## wurtzite GaN in P63mc, Sc on Ga's site next to interstitial H, net spin 1 μB at charge 0 and 0 μB at charge -1
r2SCAN results
remark: one charge is never the lowest (negative U); the pair isn't bound at some charges
mass-weighted displacement ΔQ between the charge states (0/-1): 1.90 amu^½ Å
largest displacement of an atom between the charge states (0/-1): 0.22 Å

## Ni(CH2CHCH2)2(g)/Si2H6(g) process that deposits one formula unit of solid NiSi2 and evolves 2 CH3CHCH2(g) and 2 H2(g)
RPBE//rev-vdW-DF2 results
remark: this method missed its lab check, putting depositions too far uphill
electronic reaction energy: -2.76 eV
reaction free energy with each gas at 1 bar (200 °C): -3.82 eV
reaction free energy with each gas at 1 bar (300 °C): -4.06 eV
reaction free energy with each gas at 1 bar (400 °C): -4.30 eV

## rhombohedral antimony(III) telluride, Ru interstitial (Ru(i))
DD-RSH-CAM results
remark: a lower state may be missing; a charge may not be stable; a further charge may be stable; this method missed its lab check
lowest stable charge: -2 e

## polar Pca2₁ Hf0.5Zr0.5O2 containing Er on 6.25% of cation sites together with compensating O-site vacancies on 1.56% of O sites, (001) film at -2% biaxial strain, one quasi-random Hf15Zr15Er2O63 cell, single domain, axis 1 the long one and 3 along the polarization as counted from fluorite
r2SCAN results
remark: not checked against measurements
elastic constant C11: 427 GPa
elastic constant C22: 396 GPa
elastic constant C33: 416 GPa
elastic constant C23: 147 GPa
elastic constant C13: 136 GPa
elastic constant C12: 192 GPa

## carbon-depositing step CH3C* → CH3* + C* on the (111) face of iridium
rev-vdW-DF2 results
C-C distance in the transition state (breaking bond): 2.02 Å
magnitude of the transition state's imaginary frequency (rigid slab): 426 cm-1
net Bader charge on the adsorbate in the transition state: -0.36 e
zero-point correction to the forward barrier: -0.08 eV

## gaseous tetraethoxysilane (Si(OEt)4), C atom (bonded to 2 H, O and C; one of 4 alike), isolated molecule
r2SCAN ΔSCF on r2SCAN+rVV10 geometries results
core-level C 1s binding energy (from the vacuum level, calibrated to one measured line): 292.00 eV
core-level C 1s binding-energy shift (relative to C bonded to 4 H in gaseous CH4): 1.16 eV
initial-state part of the C 1s shift (relative to C bonded to 4 H in gaseous CH4): 1.86 eV
final-state (screening) part of the C 1s shift (relative to C bonded to 4 H in gaseous CH4): -0.70 eV

## reaction of [In(H2O)6]³⁺ with CH4N2S in water to yield [In(CH4N2S)(H2O)5]³⁺ and H2O, ligand, in any protonation state: thiourea
r2SCAN-D4/SMD//B3LYP-D4 with 12 explicit outer waters results
remark: the same calculation in ωB97M-V/SMD missed its lab check; the method's mean absolute error on like measurements is 1.9 log units; a structure keeps a stray imaginary mode
log10 of the binding constant at 25 °C: 0.7

## AlH(CH3)2Cl + Rh(CO)2 → Al(CH3)2Cl + RhH(CO)2 reaction with all species adsorbed on Al/Rh-terminated RhAl(110)
harmonic transition-state theory on rev-vdW-DF2 results
remark: this method missed its lab check on barriers; a bond is so stretched that an adsorbate may be little more than its pieces; the saddle has no imaginary mode on a rigid slab; the barrier may be far too high, as the path may not begin at the reactant's lowest pose
log10 of the forward rate constant in s⁻¹ (200 °C, per site at unit coverages): 2.6
log10 of the forward rate constant in s⁻¹ (300 °C, per site at unit coverages): 4.3
log10 of the forward rate constant in s⁻¹ (400 °C, per site at unit coverages): 5.5